{"formula": "BiIn2S4", "sg": "Imma", "xc": "r²SCAN+rVV10", "transport spin polarisation Pt (negative for minority spin) [%]": 0.00, "root-mean-square Fermi speed ⟨v_F²⟩^(1/2) [10⁵ m/s]": 6.30, "smallest principal plasma frequency [eV]": 2.74, "ρλ [10⁻¹⁶ Ω m²]": 31.0, "ρλ along the best axis [10⁻¹⁶ Ω m²]": 24.6, "highest ρλ among the transport axes [10⁻¹⁶ Ω m²]": 40.6}
{"formula": "TiMoAs2", "sg": "P21/m", "case": "spin-orbit: if heavy", "xc": "phonons alone in r²SCAN, at 300 K", "ρph(300 K) [uOhm cm]": 86.11, "electronic mean free path ℓ at room temperature from r²SCAN, with any spin–orbit coupling correction included [nm]": 5.0}
{"formula": "hexagonal Mg2Cu3Si", "sg": "P63/mmc, No. 194", "xc": "r2SCAN", "phonon-limited resistivity at room temperature along the most conductive direction (r2SCAN) [uOhm cm]": 4.42, "ρ_max/ρ_min over crystal directions in r2SCAN": 2.30, "phonon-limited resistivity at 77 K from the Ziman formula (r2SCAN) [uOhm cm]": 0.77, "r2SCAN phonon-limited TCR at room temperature [% per K]": 0.390, "r2SCAN Drude scattering time τ at room temperature [fs]": 23.5, "plasma energy ħω_p (r2SCAN) [eV]": 5.42}
{"formula": "SrPd2Ga2", "sg": "P4/nmm", "case": "(201) surface", "xc": "r2SCAN", "specific surface energy [J m⁻²]": 1.01}
{"formula": "CaZr(BO3)2", "sg": "R-3", "xc": "r²SCAN with independent particles and HSE06's gap, at 589 nm", "double refraction at 589 nm (if that is longer than the direct-gap wavelength)": 0.072, "refractive index n at 589 nm (below the direct band gap)": 1.79}
{"formula": "orthorhombic YPS", "sg": "Pnma, No. 62", "xc": "HSE06", "calculated Eg (direct) [eV]": 0.92, "calculated band gap with SOC [eV]": 0.90}
{"formula": "cubic Sc4C3", "sg": "I-43d, No. 220", "case": "temperature: 300", "xc": "HSE06", "largest principal value of the lattice thermal conductivity tensor at room temperature (HSE06, phonon BTE) [W/(m K)]": 11.76, "four-phonon scattering fraction for heat-carrying phonons at room temperature (BTE, HSE06) [%]": 11.0, "HSE06 BTE mean free path Λ50 at 50% thermal conductivity accumulation at room temperature [nm]": 23.3, "a-axis lattice thermal conductivity at room temperature (BTE, HSE06) [W/(m K)]": 11.76, "lattice thermal conductivity κb at room temperature from HSE06 BTE calculations [W/(m K)]": 11.76, "component of the lattice thermal conductivity tensor along c at room temperature (DFT-HSE06, BTE) [W/(m K)]": 11.76}
{"formula": "CaGaO(BO3)", "sg": "Ccc2", "xc": "DD-RSH-CAM with spin-orbit coupling", "calculated excess of the smallest direct bandgap over the fundamental bandgap at the DD-RSH-CAM level [eV]": 0.06}
{"formula": "tetragonal KAg2AsO4", "sg": "I-42m, No. 121", "xc": "r2SCAN", "total magnetic moment per atom [μB per atom]": 0.00}
{"formula": "AgCd2AlTe4", "sg": "I-42m", "xc": "r2SCAN", "r2SCAN electron-phonon coupling constant λ at a doping of 0.1 holes per atom": 0.53, "r2SCAN logarithmically averaged phonon energy ħω_log at a doping of 0.1 holes per atom [meV]": 6.9, "superconducting critical temperature Tc at a hole doping of 0.1 per atom (anisotropic theory, r2SCAN) [K]": 1.1, "r2SCAN-calculated critical temperature for superconductivity at a hole doping level of 0.1 per atom [K]": 1.0}
{"formula": "monoclinic Na2ZnPtO4", "sg": "P2/c, No. 13", "case": "(1 0 -1) facet", "xc": "r2SCAN", "valence band maximum below the vacuum level [eV]": 4.65}
{"formula": "monoclinic Cs3ErO3", "sg": "C2/m, No. 12", "xc": "r²SCAN+rVV10", "ρ [g cm⁻³]": 5.63, "E_hull (compound itself excluded from the hull) [meV per atom]": 35}
{"formula": "hexagonal Zr4AlC3", "sg": "P63/mmc, No. 194", "xc": "r2SCAN", "G [GPa]": 125, "Young's modulus E [GPa]": 298}
{"formula": "rhombohedral Sn2Te3", "sg": "R-3m, No. 166", "xc": "Boltzmann equation in r²SCAN+rVV10", "remark": "without scattering by electrons; metallic, and in good metals electrons carry most of the heat; the lattice part leaves out scattering by electrons, so may be too high", "r2SCAN Boltzmann-transport lattice thermal conductivity anisotropy (highest/lowest direction) at room temperature": 2.97, "minimum over directions of the lattice thermal conductivity κl at room temperature from r2SCAN Boltzmann transport [W/(m K)]": 0.77, "mean phonon thermal conductivity κph at room temperature calculated using r2SCAN with van der Waals corrections [W/(m K)]": 1.8}
{"formula": "monoclinic Ca2Ti3O8", "sg": "C2/m, No. 12", "xc": "r²SCANh", "calculated bandgap [eV]": 4.15}
{"formula": "tetragonal FeIr8", "sg": "I4/mmm, No. 139", "xc": "r2SCAN", "enthalpy of formation [eV atom⁻¹]": -0.03}
{"formula": "orthorhombic ScSbTe3", "sg": "Pnma, No. 62", "xc": "HSE06+D3", "calculated bandgap [eV]": 1.07}
{"formula": "orthorhombic Co2Ge3O8", "sg": "Pmn21, No. 31", "xc": "r²SCAN+U", "mean atomic volume [Å³/atom]": 10.3}
{"formula": "KScO2", "sg": "R-3m", "xc": "r2SCAN", "G [GPa]": 69, "Young's modulus E [GPa]": 172}
{"formula": "NdCo2Ge2", "sg": "I4/mmm", "xc": "r²SCAN+rVV10", "G [GPa]": 74, "Young's modulus E [GPa]": 184}
{"formula": "tetragonal La4GeTe3", "sg": "I4/mmm, No. 139", "xc": "r2SCAN", "G [GPa]": 31, "Young's modulus E [GPa]": 80}
{"formula": "trigonal GaAlN2", "sg": "P3m1, No. 156", "xc": "ensemble Monte Carlo (on r²SCAN's valleys corrected by HSE06)", "(v_peak − vd(2E_peak))/v_peak for electrons [%]": 32, "maximum of the electron velocity–field curve [10⁷ cm/s]": 2.83, "field E at which electron vd reaches 90% of v_max [kV/cm]": 200, "electron mobility parallel to the electric field (Monte Carlo) [cm²/(V s)]": 1400, "field E_peak of maximum electron drift velocity [kV/cm]": 290, "average electron energy at 300 kV/cm [eV]": 0.511}
{"formula": "CdI2-type silicon disulfide", "xc": "r²SCAN+rVV10", "G [GPa]": 32, "Young's modulus E [GPa]": 79}
{"formula": "2H epsilon-gallium selenide", "xc": "ensemble Monte Carlo (on r²SCAN's valleys corrected by HSE06)", "(v_peak − vd(2E_peak))/v_peak for electrons [%]": 11, "maximum of the electron velocity–field curve [10⁷ cm/s]": 0.61, "field E at which electron vd reaches 90% of v_max [kV/cm]": 66, "electron mobility parallel to the electric field (Monte Carlo) [cm²/(V s)]": 370, "average electron energy at 20 kV/cm [eV]": 0.110, "electron v_avg from x = 0 to 50 nm under an applied field of 20 kV/cm [10⁷ cm/s]": 0.33}